Computed values

ωB97M-V//ωB97X-D3(BJ) gives the gas-phase dissociative electron attachment e⁻ + PH(NHMe)2 → P(NHMe)2⁻ + H (remark: not checked against measurements) a 0 K thermochemical limit for the reaction of 2.77 eV.
r²SCAN-D4/SMD//B3LYP-D4 with no outer waters gives the aqueous half-reaction [MoCl2(OH)3(H2O)]⁻ + H⁺ + e⁻ ⇌ [MoCl2(OH)2(H2O)2]⁻ (remark: the same calculation in ωB97M-V/SMD missed its lab check; the method's mean absolute error on like measurements is 0.26 V) an E° vs SHE of -0.69 V.
harmonic transition-state theory on RPBE//rev-vdW-DF2 gives AlBrI2* → AlI2* + Br* on the Al-terminated Al3Ta(110) surface a lg(k_fwd/s⁻¹) at 200 °C of 9.5, a lg(k_fwd/s⁻¹) at 300 °C of 10.1, a lg(k_fwd/s⁻¹) at 400 °C of 10.4, a log10(k_rev/s⁻¹) at 300 °C, per site at unit coverages of 11.4 and a base-10 logarithm of the reactive sticking coefficient at 300 °C of 0.0.
r²SCAN-D4/SMD//B3LYP-D4 predicts that aqueous Si-O scission with H2SO4 as the etching species (SiF3-OSi(OH)3 cluster for SiO2) (3 further explicit waters, etchant at 1 mol/L, its parts already together, associative path) (remark: this method missed its lab check) has a ΔG‡(25 °C, largest rise from reactants or any earlier minimum) of 57.9 kJ mol⁻¹ and a log10 of the Eyring rate constant per bond (s⁻¹) at 25 °C and 1 M preassociated etchant of 2.6.
PBE0-D3(BJ)//ωB97X-D3(BJ) gives the gas-phase dissociation CHF=CH → CHF + CH (parent molecule: 2-fluorovinyl radical) (remark: not checked against measurements) a D_0 of 6.77 eV.
r²SCAN+rVV10 gives a surface Ti atom (bonded to 8 Si, and to N of the adsorbate; 0.1 Å above the adsorbate-free surface's top heavy atom) beside intact adsorbed NMe3 on clean C54-TiSi2(001) (coverage 0.64 per nm²) (remark: the thin slab distorts; the surface is metastable, as it has a lower form) a shortest Ti–Si bond of 2.61 Å, a maximum Ti–Si bond length of 2.95 Å and a d(Ti–N_ads) of 2.40 Å.
transition-state theory on HSE06-D3(BJ)//r²SCAN+rVV10 predicts that the reaction N-H* + HfCp(NMe2)3 → N-Hf(C5H5)(NMe2)2* + HNMe2 (HfCp(NMe2)3 = (cyclopentadienyl)tris(dimethylamido)hafnium) at a full inhibitor layer of CF3COOH (bound by CF3COOH + NH2* → C2O2F3* + NH3; 3.4 per nm²) on amorphous Si3N4 with 4.3 NH2 and 4.3 NH per nm² (1.16 nm² cell, gas at 10 Pa) (remark: not checked against measurements; from a constrained structure, not a true saddle; its edge-sharing tetrahedra may be unusually reactive; one patch of a glass that a learned potential made; the slab has a lower form; with estimated vibrations) has a log10 of the net rate per site in s⁻¹ at 150 °C, ignoring competing reactions of -31.7, a log10 of the net rate per site in s⁻¹ at 250 °C, ignoring competing reactions of -26.5 and a log10 of the net rate per site in s⁻¹ at 350 °C, ignoring competing reactions of -22.9.
a collision-limit estimate on CCSD(T)//PBE0-D3(BJ) predicts that the gas-phase reaction IrCp(C2H4)2 → Ir(C2H4)2 + Cp (remark: not checked against measurements) has a log10 of an upper bound on the high-pressure rate constant in s⁻¹ at 200 °C of -20.6, a log10 of an upper bound on the high-pressure rate constant in s⁻¹ at 300 °C of -13.5 and a log10 of an upper bound on the high-pressure rate constant in s⁻¹ at 400 °C of -8.5.
HISS gives S on Si's site next to a vacancy of Si in diamond cubic Si (Fd-3m) (net spin 1 μB at charge +1 and 0 μB at charge 0) (remark: the spin is unsure; such values missed their lab check) a vertical emission energy for recombination of a conduction band electron with the defect in charge state +1 of 0.25 eV, an optical ionization energy (vertical) for electron detrapping from charge 0 of 0.92 eV, a photon energy of vertical emission on hole capture at charge 0, if radiative of 0.50 eV and a vertical optical ionization energy, hole to the valence band, initial charge state +1 of 1.17 eV.
ωB97M-V//ωB97X-D3(BJ) gives the gas-phase reaction Ru(C2H5)Cp(CO)2 + cyclo[OSiH2OSiH2] → Ru(OSiH2OSiH2CH2CH3)Cp(CO)2 (second reactant: a molecular model of a siloxane ring of two Si; surface modeled: silica) a quantum tunnelling correction factor at 100 °C from the Eckart model for the highest transition state of 1, a quantum tunnelling correction factor at 200 °C from the Eckart model for the highest transition state of 1, a quantum tunnelling correction factor at 300 °C from the Eckart model for the highest transition state of 1 and a quantum tunnelling correction factor at 400 °C from the Eckart model for the highest transition state of 1.
rev-vdW-DF2//r²SCAN+rVV10 predicts that the reaction H2(g) → H* + H* (dissociative adsorption; H goes to the Al rest atom and H to the Al adatom) at an adatom and the nearest rest atom (bare Al and bare Al) on clean AlN(0001) slab with Al adatoms in 2×2 periodicity (1.00 nm² cell) (remark: not checked against measurements) has a reactant adsorption energy (negative if bound) of -0.22 eV and an E(product) − E(separated reactants) of -1.39 eV.
DFT (r2SCAN) predicts that a Zn atom (bonded to 4 O; 3.74 Å from the defect) at interstitial H (charge -1; as a hydroxyl; nearest metals Ga at 2.4 Å, Zn at 2.6 Å, In at 2.8 Å, Zn at 3.3 Å and Zn at 3.4 Å) in amorphous InGaZnO4 of low density (4.75 g/cm³) (remark: such values missed their lab check; a learned potential made the glass; metals trap two of the electrons, and in HSE06 such forms are almost never as stable as charge +1; includes a lasting rearrangement of the glass) has a nuclear quadrupole coupling constant C_Q of ⁶⁷Zn of -9.3 MHz and a ηQ of 0.72.
r²SCAN-D4//ωB97X-D3(BJ) predicts that the reaction MoSCl(g) + e⁻ → MoS(g) + Cl⁻(g) (remark: not checked against measurements) has a 0 K thermochemical limit for the reaction of 0.89 eV.
hybrid DFT (HSE06) predicts that V_O defect in amorphous In-Ga-Zn oxide, In/Ga/Zn = 1/4/1 (mean over 8 sites with 2 Ga + 1 Zn around the O site, Fermi level at the conduction band minimum, against ½O2) (remark: a learned potential made the glass; not checked against measurements) has a formation energy at charge +2 of 4.05 eV.
r²SCAN+rVV10 gives the etch step *AlCl + *Cl → AlCl2(g) (the Al is an adatom, and takes Cl from the terrace) on RuAl(110) with 4.0 Cl per nm² on its terrace (1.00 nm² cell) (remark: not checked against measurements; r2SCAN+rVV10's magnetism here may be an artefact) a reaction energy with the products still adsorbed of 0.26 eV and a reaction energy to the adsorbed product in its lowest form found of 0.16 eV.
binary-encounter-Bethe (BEB) theory on Hartree-Fock orbitals with an ωB97M-V threshold gives gaseous NH2I (name: iodoamine) (remark: not checked against measurements) an electron-impact ionisation rate coefficient for Maxwellian electrons at kT = 2 eV of 4e-16 m³/s, an electron-impact ionisation rate coefficient for Maxwellian electrons at kT = 3 eV of 2.7e-15 m³/s, an electron-impact ionisation rate coefficient for Maxwellian electrons at kT = 5 eV of 1.5e-14 m³/s and an electron-impact ionisation rate coefficient for Maxwellian electrons at kT = 10 eV of 6.5e-14 m³/s.
ωB97X-D3(BJ) predicts that gaseous Ta(O)Me3⁻ (doublet, anion of: trimethyloxotantalum) has a min. Hirshfeld spin pop., single CH3 ligand of 0.04 and a max Hirshfeld ρ_spin on one CH₃ ligand of 0.08.
ωB97M-V//ωB97X-D3(BJ) gives the ionizing collision of an electron with a free MnH(CO)2 molecule producing Mn(CO)2 + H⁺ + 2e (remark: not checked against measurements; a ground state's spin is unsure) a 0 K thermochemical limit for the reaction of 16.19 eV.
PBEsol ΔSCF on r²SCAN+rVV10 geometries predicts that an N atom (bonded to 2 N, and to Mo of the surface) of intact adsorbed benzotriazole on clean Mo(110) surface (coverage 0.89 per nm²) (remark: its lab check passed, but had no case like this) has a N 1s core-level binding energy relative to EF (calibrated against one experimental peak) of 399.29 eV.
r²SCAN+rVV10 predicts that the etch step SF6(g) → 3 F (each on 1 W) + SF3 (near the surface, with no covalent bond to it), where the SF3 is held as a cation (SF6 breaking its S-F bond) on bare WC(0001), ending in W (0.88 nm² cell) (remark: not checked against measurements) has an activation energy Ea, referenced to the adsorbed state of 0.19 eV, an ETS relative to the separated reactants of -0.10 eV, a reverse reaction barrier of 3.49 eV and an Ea,overall (largest rise from any state to a later one) of 0.19 eV.
r²SCAN+rVV10 gives one H2O molecule in organosilicate glass (SiCOH) with 25% of its bridges as Si-CH2-Si (Si32C16O48H32 model) (at one cell's lowest site, centred 2.35 Å from the nearest atom of the undisturbed glass, closest contact H to O 2.20 Å, at rest) (remark: the glass is a bond-switching model) a net molecular charge (Bader) of 0.00 e, an internuclear distance of the longest bond in the molecule of 0.969 Å, a largest atomic displacement u_max (glass atoms only) of 0.10 Å and a glass deformation energy E_def of 0.04 eV.
RPBE on r²SCAN geometries gives an Ag atom occupying an Ta site in amorphous Ru50Ta50 (mean over sites) (remark: the same calculation in r2SCAN missed its lab check; a learned potential made the glass; only 2 sites gave a value; sites were chosen for an easy hop of the host's atom) an excess activation energy of vacancy-mediated hopping over Ta's own (hop barrier difference less vacancy binding) of -0.28 eV.
ωB97M-V//ωB97X-D3(BJ) predicts that gaseous TeO2(OH)⁺ (rearranged, cation of: hydroxodioxotellurium) has a multiplicity of the electronic ground state of 1.
ωB97M-V//ωB97X-D3(BJ) predicts that the gas-phase dissociation Mo(C4H6)(CO)2⁺ → Mo(CO)2 + 1,3-C4H6⁺ (ligand: butadiene) (remark: not checked against measurements; a ground state's spin is unsure) has an energy change on dissociation at 0 K of 4.80 eV.